wurtz-stannite Cu₂CdSiSe₄ | HSE | energy of the cheapest swap of two unlike atoms 0.33 eV
CuMg2GaS4 in I-42m | HSE | energy of the cheapest swap of two unlike atoms 0.32 eV
Al2 Ba1 Si2 in I4/mmm | r²SCAN | energy of the cheapest swap of two unlike atoms 1.51 eV
Ru3Ge in P4/mmm | r²SCAN | energy of the cheapest swap of two unlike atoms -0.12 eV
Ga1 In1 O2 in R3̄m | r²SCAN | energy of the cheapest swap of two unlike atoms 1.25 eV
Al4 Ni1 Sr1 in Pmma | r²SCAN | energy of the cheapest swap of two unlike atoms 1.77 eV
Al1 Cu1 Mg1 in Imma | r²SCAN | energy of the cheapest swap of two unlike atoms 0.22 eV
Ag1 Cu1 Ge1 Te4 Zn1 in I4̄ | r²SCAN | energy of the cheapest swap of two unlike atoms -0.03 eV
SrMg2Cd9 in I41/amd | r²SCAN | energy of the cheapest swap of two unlike atoms -0.08 eV
Co3 Mg2 Si1 in R3̄m, elements: metals | GGA-PBEsol | energy of the cheapest swap of two unlike atoms 0.75 eV
Co1 Ga5 Sc1 in P4/mmm | r²SCAN | energy of the cheapest swap of two unlike atoms 2.19 eV
Bi2 Rh1 Sr1 in Immm | r²SCAN+rVV10 | energy of the cheapest swap of two unlike atoms 1.84 eV
zinc blende gallium(III) arsenide in F4̄3m | r²SCAN | energy of the cheapest swap of two unlike atoms 2.64 eV
L12 Ni₃Ge | r²SCAN | energy of the cheapest swap of two unlike atoms 1.72 eV
half-Heusler HoNiBi | r²SCAN (remark: another defect is cheaper) | energy of the cheapest swap of two unlike atoms 5.98 eV
Li2 Mg3 Si2 in R3̄m, elements: metals | r²SCAN+rVV10 | energy of the cheapest swap of two unlike atoms -0.16 eV
K1 S3 Sc1 Zn1 in Cmcm | r²SCAN | energy of the cheapest swap of two unlike atoms 1.76 eV
As3 Ge2 Hg2 P1 in C2 | r²SCAN+rVV10 | energy of the cheapest swap of two unlike atoms 1.04 eV
In1 Sc1 Te3 in R3m, elements: metals | r²SCAN | energy of the cheapest swap of two unlike atoms 1.21 eV
Ag2 Se4 Si1 Sr1 in I222 | HSE | energy of the cheapest swap of two unlike atoms 0.65 eV
chalcopyrite silver gallium ditelluride | r²SCAN | energy of the cheapest swap of two unlike atoms 1.12 eV
scheelite-type bismuth(III) arsenate | r²SCAN | energy of the cheapest swap of two unlike atoms 4.54 eV
Ir7 Zn1 in Fm3̄m | r²SCAN | energy of the cheapest swap of two unlike atoms 0.46 eV
AgAlTe₂ (silver aluminium telluride) in I4̄2d | r²SCAN | energy of the cheapest swap of two unlike atoms 1.32 eV
Si2 Ta3 Ti1 in Fmm2 | r²SCAN | energy of the cheapest swap of two unlike atoms 0.00 eV
PdAl2 in Fm-3m | r²SCAN | energy of the cheapest swap of two unlike atoms 2.19 eV
Ag2 Se4 Si1 Zn1 in Pc, elements: metals | r²SCAN+rVV10 | energy of the cheapest swap of two unlike atoms 0.43 eV
spinel nickel cobalt sulphide | r²SCAN | energy of the cheapest swap of two unlike atoms 0.26 eV
Cd2 Mg4 N1 in I4₁/amd, elements: metals | r²SCAN | energy of the cheapest swap of two unlike atoms 1.09 eV
As1 Na1 in P2₁2₁2₁ | r²SCAN (remark: another defect is cheaper) | energy of the cheapest swap of two unlike atoms 2.28 eV
Ge1 Pd5 Tb1 in P4/mmm | r²SCAN | energy of the cheapest swap of two unlike atoms 2.93 eV
Bi1 In1 Te1 in P3̄m1, elements: metals | r²SCAN | energy of the cheapest swap of two unlike atoms 0.43 eV